Relaxed structures from a DFT study of Mn on Al's site at the Al core of the 90° Shockley partial in AlAs (F-43m)

They can include metastable forms and reference structures, such as a clean host or a free molecule. Learned potentials proposed many of the starting structures, and made any amorphous part.

The defect in the dipole's cell (Al287As288Mn, charge -2, net moment 4 μB), relaxed in r2SCAN:
576
Lattice="19.6482 -19.728 0.0167 22.0094 19.728 -0.0284 0 0 16.0645" pbc="T T T"
As 20.443 -16.853 0.025
Al 22.741 -16.024 0.023
As 15.683 -13.553 0.02
As 22.638 -13.561 0.013
Al 18.01 -12.729 0.018
As 10.991 -10.266 0.027
As 17.978 -10.267 0.013
Al 20.3 -9.444 0.008
As 20.337 -6.983 0.007
Al 22.655 -6.158 0
Al 29.54 -6.217 0.012
Al 8.6 -6.132 0.021
As 29.608 -3.75 0.002
As 36.277 -3.791 -0.002
As 8.475 -3.679 0.006
Al 3.814 -2.867 0.021
As 18.586 -0.425 0
Al 1.131 0.419 0.044
Al 7.946 0.394 0.042
As 35.483 2.834 0.022
As 21.201 2.878 -0.007
Al 23.527 3.713 -0.012
Al 37.807 3.712 0.002
Al 16.691 3.764 -0.003
As 30.656 6.114 0.031
As 16.756 6.209 0.001
As 23.637 6.173 -0.003
Al 19.051 7.009 -0.002
Al 25.966 6.986 0.002
Al 32.994 6.975 0.007
As 25.996 9.449 0.001
As 19.065 9.462 0.005
Al 14.456 10.22 0.02
Al 21.366 10.285 -0.001
Al 28.324 10.274 0.011
As 21.321 12.743 0
As 28.288 12.738 -0.004
Al 16.718 13.491 -0.002
Al 23.629 13.566 -0.004
As 23.512 16.024 -0.008
Al 18.885 16.832 -0.01
As 3.459 -0.418 0.089
Al 30.646 3.63 0.077
As 14.428 12.666 0.059
Al 31.927 -3.019 0.198
Al 14.026 0.614 0.285
As 32.485 -0.611 0.7
Al 11.684 0.584 1.362
As 12.146 -3.622 1.839
As 34.766 -0.61 1.776
As 28.831 -0.473 1.908
Al 24.371 0.425 1.927
As 10.981 2.917 1.921
As 16.982 -16.842 2.031
Al 19.296 -16.014 2.031
As 19.177 -13.557 2.023
As 26.07 -13.53 1.993
Al 14.48 -12.753 2.028
Al 21.488 -12.735 2.018
As 14.476 -10.273 2.019
As 21.451 -10.276 2.013
As 28.338 -10.282 1.994
Al 30.652 -9.527 2.004
Al 9.816 -9.414 2.038
Al 16.812 -9.431 2.021
Al 23.757 -9.449 2.01
As 30.641 -7.094 2.006
As 16.848 -6.967 2.023
As 23.786 -6.992 2.006
As 9.813 -6.937 2.027
Al 26.095 -6.186 2
Al 12.151 -6.063 1.951
Al 19.182 -6.149 2.014
As 5.023 -3.675 2.037
As 19.322 -3.689 2.018
As 26.194 -3.724 1.989
Al 35.148 -3.041 2.022
Al 21.657 -2.861 1.999
Al 28.501 -2.934 1.997
Mn 14.595 -2.803 1.995
As 22.024 -0.409 1.982
Al 39.324 0.432 1.999
Al 17.562 0.451 2.037
As 4.234 2.866 2.009
As 17.792 2.906 2.006
As 24.698 2.876 1.985
Al 34.202 3.586 2.025
Al 6.499 3.748 1.968
Al 20.086 3.723 2.007
Al 27.064 3.673 1.993
Al 13.244 3.79 1.972
As 27.14 6.143 2.004
As 34.152 6.084 2.009
As 13.298 6.229 2.002
As 20.186 6.182 2.009
Al 8.72 7.004 1.957
Al 15.605 6.99 2.011
Al 22.493 7.006 2.008
Al 29.485 6.955 2.043
As 15.611 9.435 2.026
As 29.504 9.436 2.02
As 22.522 9.467 2.01
Al 17.904 10.26 2.016
Al 24.839 10.29 2.01
As 17.861 12.714 2.021
As 24.806 12.753 2.008
Al 20.152 13.55 2.009
Al 27.129 13.59 2.01
As 20.033 16.008 2.003
Al 22.321 16.849 1.997
As 21.995 19.305 2.003
Al 32.932 -6.311 2.109
Al 7.352 -2.802 2.066
As 15.339 -0.389 2.068
Al 4.661 0.42 2.07
As 31.766 2.783 2.133
As 32.89 -3.878 2.234
As 7.035 -0.349 2.184
Al 31.068 0.407 2.41
As 11.825 -0.409 3.675
Al 11.189 -2.783 3.909
As 38.112 -0.422 3.944
Al 27.708 0.405 3.886
Al 35.729 0.41 3.938
Al 9.878 3.772 3.946
As 20.447 -16.853 4.037
Al 22.749 -16.027 4.035
As 15.678 -13.565 4.031
As 22.632 -13.57 4.026
Al 18.005 -12.737 4.028
Al 24.931 -12.747 4.016
As 10.994 -10.275 4.038
As 17.978 -10.277 4.023
As 24.884 -10.295 4.015
Al 20.299 -9.452 4.02
Al 27.187 -9.5 4.006
Al 13.319 -9.384 4.018
As 27.181 -7.06 4.008
As 20.338 -6.992 4.016
As 13.339 -6.899 3.987
Al 29.496 -6.344 4.014
Al 22.652 -6.162 4.011
Al 15.705 -6.084 4.037
Al 8.678 -6.013 4.038
As 29.486 -3.925 3.988
As 22.783 -3.702 4.003
Al 3.788 -2.876 4.035
Al 18.168 -2.858 4.033
Al 25.098 -2.88 3.993
As 3.446 -0.423 4.027
As 25.403 -0.424 3.967
Al 1.125 0.419 4.018
Al 14.132 0.389 4.01
Al 20.921 0.418 4.027
As 28.217 2.834 4.022
As 14.329 2.875 3.973
As 21.218 2.877 4.01
As 35.453 2.858 4.017
As 7.574 3.005 4.001
Al 16.625 3.694 4.005
Al 23.544 3.708 4.001
Al 37.794 3.7 4.001
As 9.862 6.221 3.959
As 16.724 6.156 4.02
As 23.653 6.174 4.01
Al 12.158 7.012 4.005
Al 19.025 6.981 4.016
Al 25.982 6.996 4.013
Al 32.995 6.963 4.025
As 12.149 9.449 4.012
As 19.049 9.439 4.022
As 26.021 9.469 4.014
Al 14.462 10.209 4.041
Al 21.352 10.273 4.018
Al 28.353 10.315 4.023
As 21.309 12.732 4.018
As 28.353 12.801 4.014
Al 16.712 13.512 4.037
Al 23.616 13.558 4.013
As 23.491 16.016 4.007
Al 18.868 16.852 4.002
As 36.266 -3.76 4.065
As 15.822 -3.647 4.054
As 8.692 -3.499 4.053
As 18.592 -0.409 4.077
Al 30.626 3.631 4.132
As 30.649 6.112 4.073
As 14.442 12.642 4.081
Al 31.7 -3.049 4.23
Al 8.065 0.603 4.274
As 31.179 -0.629 4.699
Al 10.394 0.588 5.372
As 28.89 -0.631 5.758
As 10.988 2.93 5.937
As 16.957 -16.852 6.04
Al 19.278 -16.028 6.042
As 19.166 -13.568 6.039
As 26.066 -13.532 6.038
Al 14.513 -12.72 6.04
Al 21.479 -12.747 6.035
As 14.492 -10.251 6.022
As 21.441 -10.287 6.03
As 28.337 -10.285 6.014
Al 23.747 -9.462 6.021
Al 30.645 -9.508 6.037
Al 9.834 -9.402 6.045
Al 16.829 -9.44 6.034
As 30.633 -7.073 6.044
As 16.869 -6.986 6.024
As 23.768 -7.008 6.02
As 9.843 -6.911 6.041
Al 19.198 -6.156 6.026
Al 26.077 -6.219 6.018
Al 12.196 -6.055 6.017
As 26.149 -3.766 6.008
As 4.997 -3.706 6.035
As 19.353 -3.699 6.022
As 12.258 -3.571 6.014
Al 28.46 -3.05 5.988
Al 21.682 -2.868 6.021
Al 7.312 -2.818 6.035
As 34.786 -0.457 5.981
As 22.046 -0.419 6.025
Al 24.36 0.435 5.999
Al 39.285 0.419 5.972
As 4.223 2.872 6.032
As 17.749 2.867 6.017
As 24.687 2.885 6.015
Al 6.497 3.747 6.032
Al 13.272 3.732 5.982
Al 20.062 3.693 6.012
Al 27.042 3.697 6.013
As 13.291 6.186 6.003
As 20.173 6.159 6.021
As 27.138 6.163 6.026
As 34.199 6.158 6.032
Al 8.72 6.997 5.978
Al 15.594 6.978 6.029
Al 22.485 6.988 6.017
As 22.516 9.451 6.022
As 29.513 9.461 6.037
Al 17.901 10.254 6.031
Al 24.834 10.274 6.022
As 17.863 12.706 6.039
As 24.796 12.736 6.018
Al 20.148 13.561 6.023
Al 27.116 13.567 6.016
As 20.027 16.022 6.014
Al 22.317 16.858 6.012
As 21.997 19.316 5.99
Al 32.932 -6.294 6.097
Al 35.097 -2.917 6.056
Al 14.696 -2.809 6.054
As 6.757 -0.413 6.104
Al 4.486 0.41 6.07
Al 17.383 0.413 6.064
As 31.938 2.842 6.142
Al 34.275 3.69 6.062
Al 29.482 6.982 6.063
As 15.606 9.426 6.05
As 32.887 -3.862 6.168
As 15.001 -0.351 6.179
Al 32.514 0.442 6.421
As 10.231 -0.409 7.678
Al 10.847 -2.792 7.926
As 25.565 -0.422 7.945
Al 27.957 0.404 7.902
As 22.632 -13.567 8.043
Al 24.922 -12.711 8.032
As 17.98 -10.277 8.046
As 24.89 -10.263 8.031
Al 20.301 -9.451 8.04
Al 27.2 -9.473 8.022
Al 13.329 -9.423 8.036
As 13.369 -6.952 8.009
As 20.339 -6.989 8.038
As 27.208 -7.025 8.028
Al 22.657 -6.163 8.033
Al 29.513 -6.245 8.047
Al 15.724 -6.146 8.032
As 29.555 -3.798 8.033
As 15.855 -3.691 8.042
As 22.798 -3.699 8.031
Al 18.215 -2.873 8.031
Al 25.118 -2.868 8.018
As 18.586 -0.426 8.024
As 38.236 -0.425 8.004
Al 20.902 0.42 8.011
Al 35.895 0.365 8.022
As 7.634 2.873 8.014
As 21.2 2.875 8.024
As 28.254 2.85 7.997
As 14.407 3.016 8.016
Al 23.529 3.71 8.021
Al 37.79 3.701 8.034
Al 9.891 3.759 7.95
Al 16.691 3.757 8.028
As 9.857 6.205 7.982
As 16.755 6.202 8.037
As 23.639 6.171 8.029
Al 12.161 6.985 8.011
Al 19.049 7.006 8.031
Al 25.97 6.985 8.035
Al 32.997 6.969 8.046
As 12.153 9.425 8.019
As 19.063 9.46 8.038
As 26.001 9.45 8.034
Al 21.364 10.286 8.03
Al 28.33 10.278 8.046
As 21.318 12.745 8.029
As 28.3 12.743 8.031
Al 16.701 13.521 8.039
Al 23.626 13.568 8.026
As 23.507 16.026 8.018
Al 18.861 16.845 8.024
As 20.436 -16.857 8.051
Al 22.735 -16.029 8.051
As 15.681 -13.561 8.051
Al 18.007 -12.738 8.051
As 10.993 -10.268 8.06
Al 8.614 -6.125 8.052
As 36.247 -3.759 8.051
As 8.519 -3.669 8.052
Al 3.809 -2.866 8.051
As 3.444 -0.418 8.109
Al 1.108 0.414 8.055
Al 7.942 0.396 8.071
As 35.471 2.826 8.053
Al 30.649 3.624 8.118
As 30.658 6.111 8.068
Al 14.453 10.229 8.056
As 14.42 12.674 8.097
Al 31.845 -3.009 8.204
Al 13.988 0.611 8.272
As 32.234 -0.638 8.564
Al 11.664 0.598 9.39
As 12.261 -3.576 9.891
As 26.068 -13.53 10.024
As 21.451 -10.281 10.046
As 28.338 -10.281 10.027
Al 23.757 -9.454 10.043
Al 30.653 -9.519 10.039
As 30.644 -7.087 10.04
As 23.784 -6.998 10.04
Al 19.194 -6.16 10.048
Al 26.092 -6.192 10.035
Al 12.199 -6.059 9.988
As 26.189 -3.731 10.029
Al 21.672 -2.863 10.034
Al 28.492 -2.937 10.034
Al 14.71 -2.819 10.022
As 28.805 -0.478 9.986
As 34.752 -0.515 9.974
As 22.027 -0.411 10.016
Al 24.378 0.422 9.96
Al 39.329 0.424 10.022
As 4.231 2.866 10.038
As 10.975 2.927 9.953
As 17.771 2.87 10.037
As 24.701 2.874 10.019
Al 6.496 3.749 9.999
Al 20.071 3.704 10.037
Al 27.07 3.673 10.026
Al 13.24 3.791 10.004
As 27.147 6.146 10.037
As 34.154 6.072 10.046
As 13.297 6.23 10.036
As 20.179 6.166 10.039
Al 8.718 7.005 9.989
Al 15.603 6.991 10.044
Al 22.488 6.999 10.038
As 22.521 9.462 10.039
Al 17.902 10.264 10.045
Al 24.839 10.29 10.04
As 17.858 12.717 10.046
As 24.808 12.754 10.037
Al 20.148 13.555 10.038
Al 27.131 13.593 10.04
As 20.029 16.011 10.027
Al 22.315 16.85 10.023
As 22.001 19.305 10.026
As 16.977 -16.848 10.06
Al 19.289 -16.022 10.061
As 19.178 -13.564 10.054
Al 14.48 -12.762 10.062
Al 21.487 -12.741 10.05
As 14.477 -10.279 10.052
Al 9.833 -9.398 10.071
Al 16.816 -9.448 10.054
As 16.857 -6.981 10.056
As 9.844 -6.906 10.059
Al 32.927 -6.264 10.139
As 5.03 -3.671 10.064
As 19.334 -3.697 10.052
Al 35.141 -2.916 10.074
Al 7.362 -2.796 10.095
As 15.272 -0.419 10.096
Al 4.653 0.419 10.092
Al 17.548 0.405 10.063
Al 34.214 3.565 10.069
Al 29.494 6.958 10.079
As 15.609 9.437 10.058
As 29.518 9.446 10.054
As 32.891 -3.829 10.238
As 7.031 -0.346 10.213
As 31.777 2.761 10.166
Al 31.075 0.377 10.412
As 11.803 -0.391 11.708
Al 27.687 0.413 11.936
Al 35.873 0.405 11.941
Al 24.932 -12.747 12.049
As 24.887 -10.294 12.049
Al 27.19 -9.498 12.038
As 27.186 -7.058 12.043
As 13.339 -6.909 12.031
Al 29.5 -6.335 12.045
Al 22.656 -6.164 12.046
As 29.497 -3.918 12.024
As 22.789 -3.705 12.04
Al 25.103 -2.882 12.033
Al 11.215 -2.765 11.969
As 25.389 -0.425 12.012
As 38.228 -0.417 12.031
Al 1.132 0.42 12.043
As 14.329 2.863 11.997
As 21.213 2.876 12.041
As 7.57 3.008 12.033
Al 16.625 3.686 12.039
Al 23.541 3.708 12.03
Al 37.804 3.706 12.038
Al 9.873 3.775 11.984
As 16.722 6.149 12.049
As 9.861 6.224 11.992
As 23.651 6.174 12.04
Al 12.157 7.017 12.037
Al 19.024 6.975 12.045
Al 25.981 6.999 12.041
As 19.05 9.434 12.047
As 12.15 9.454 12.044
As 26.023 9.473 12.044
Al 21.351 10.271 12.046
As 21.31 12.731 12.044
As 28.36 12.807 12.043
Al 23.616 13.558 12.041
As 23.491 16.016 12.031
Al 18.887 16.855 12.039
As 20.446 -16.854 12.068
Al 22.748 -16.028 12.067
As 15.688 -13.561 12.065
As 22.633 -13.57 12.059
Al 18.013 -12.739 12.06
As 10.994 -10.276 12.072
As 17.986 -10.281 12.055
Al 20.304 -9.454 12.054
Al 13.32 -9.397 12.052
As 20.343 -6.994 12.052
Al 15.702 -6.119 12.063
Al 8.687 -6.007 12.072
As 36.282 -3.757 12.073
As 15.801 -3.654 12.065
As 8.714 -3.492 12.075
Al 3.786 -2.875 12.059
Al 18.185 -2.856 12.058
As 3.451 -0.421 12.056
As 18.579 -0.41 12.112
Al 14.102 0.385 12.08
Al 20.917 0.419 12.055
As 28.218 2.836 12.059
As 35.48 2.852 12.063
As 30.655 6.099 12.108
Al 32.997 6.96 12.054
Al 14.461 10.223 12.07
Al 28.356 10.32 12.054
As 14.442 12.66 12.103
Al 16.717 13.521 12.062
Al 30.637 3.609 12.16
Al 31.715 -3.038 12.25
Al 8.056 0.607 12.308
As 31.213 -0.62 12.773
Al 10.376 0.59 13.424
As 28.902 -0.617 13.793
As 28.341 -10.28 14.048
As 26.166 -3.761 14.047
Al 28.476 -3.033 14.02
Al 21.676 -2.867 14.047
As 34.862 -0.466 13.97
Al 24.341 0.44 14.032
Al 39.367 0.43 14.024
As 10.986 2.93 13.97
As 24.683 2.889 14.046
Al 13.273 3.726 14.013
Al 20.061 3.694 14.046
Al 27.037 3.705 14.04
As 13.292 6.181 14.029
Al 8.722 7.001 14.013
Al 22.484 6.989 14.047
As 24.794 12.737 14.047
Al 27.115 13.569 14.044
As 20.044 16.013 14.046
Al 22.332 16.854 14.047
As 22.054 19.316 14.043
As 16.973 -16.847 14.08
Al 19.289 -16.021 14.079
As 19.173 -13.562 14.074
As 26.068 -13.529 14.072
Al 14.517 -12.718 14.07
Al 21.486 -12.742 14.069
As 14.493 -10.25 14.057
As 21.446 -10.283 14.065
Al 23.753 -9.458 14.054
Al 30.65 -9.501 14.071
Al 9.832 -9.4 14.079
Al 16.83 -9.44 14.059
As 30.643 -7.062 14.075
As 16.869 -6.987 14.054
As 23.776 -7.003 14.056
As 9.841 -6.91 14.076
Al 32.944 -6.286 14.126
Al 19.197 -6.154 14.057
Al 26.086 -6.213 14.052
Al 12.194 -6.054 14.064
As 4.992 -3.705 14.057
As 19.347 -3.697 14.052
As 12.249 -3.57 14.064
Al 35.138 -2.93 14.066
Al 7.304 -2.815 14.056
Al 14.688 -2.81 14.117
As 6.754 -0.412 14.139
As 22.032 -0.417 14.057
Al 4.484 0.411 14.104
Al 17.379 0.413 14.112
As 4.222 2.873 14.065
As 17.748 2.866 14.051
Al 6.497 3.749 14.068
Al 34.295 3.695 14.084
As 20.172 6.159 14.052
As 27.135 6.169 14.056
As 34.202 6.161 14.064
Al 15.593 6.977 14.057
Al 29.481 6.981 14.089
As 15.606 9.426 14.074
As 22.515 9.452 14.052
As 29.512 9.461 14.067
Al 17.905 10.246 14.057
Al 24.833 10.275 14.051
As 17.872 12.696 14.058
Al 20.157 13.553 14.055
As 32.915 -3.847 14.195
As 14.999 -0.351 14.225
As 31.959 2.827 14.187
Al 32.628 0.443 14.467
As 10.232 -0.418 15.72
Al 27.935 0.418 15.914
Al 25.113 -2.865 16.045
Al 10.797 -2.819 15.979
As 25.553 -0.417 15.973
As 38.28 -0.431 16.037
Al 20.892 0.422 16.044
Al 35.97 0.395 15.95
As 7.635 2.872 16.047
As 28.248 2.859 16.024
As 14.409 3.022 16.043
Al 9.894 3.756 15.989
As 9.859 6.203 16.015
Al 12.164 6.98 16.041
As 12.155 9.421 16.048
Al 24.928 -12.703 16.066
As 24.899 -10.253 16.065
Al 27.211 -9.459 16.055
Al 13.327 -9.412 16.069
As 27.23 -7.004 16.061
As 13.368 -6.946 16.05
Al 15.724 -6.115 16.057
As 15.861 -3.689 16.056
As 22.792 -3.695 16.06
Al 18.185 -2.876 16.059
